First-principles data

reaction MoCp2* → Mo(Cp)* + (Cp)* on Mo(111) | optB88-vdW//rev-vdW-DF2 (remark: this method puts whole depositions too far uphill) | reaction energy (each species adsorbed separately): -0.76 eV
2:1:1 amorphous In-Ga-Zn oxide (In:Ga:Zn atomic ratio) | hybrid DFT (HSE06) (remark: a learned potential made the glass) | share of the lowest empty state on In: 30 % | share of the lowest empty state on Ga: 8 % | share of the lowest empty state on Zn: 10 % | share of the lowest empty state on O: 51 %
HfO$_{2}$($\bar{1}$11) (monoclinic, hydroxylated, terminal OH 2.3/nm², bridging OH 2.3/nm²), band of the skeletal bend at N bonded to two C, Hf and Si (mixed with the skeletal bend at Si bonded to two C, N and O; one mode per cell) at the reacting site after the step O-H* + SiMe2(NMe2)2 → O-SiMe2(NMe2)* + HNMe2, A$_{cell}$ = 1.3 nm² | DFT (PBEsol) (remark: not checked against measurements; the product may have lower forms; rough, from few k-points) | infrared intensity (per cell, summed over both in-plane directions): 3.4 km/mol
gas-phase dissociative electron attachment e⁻ + Hdmpd → (CH3)2CCHCCH2⁻ + CH3, parent molecule: 2,4-dimethyl-1,3-pentadiene | PBE0-D3(BJ)//ωB97X-D3(BJ) (remark: not checked against measurements) | thermochemical threshold energy at 0 K: 3.13 eV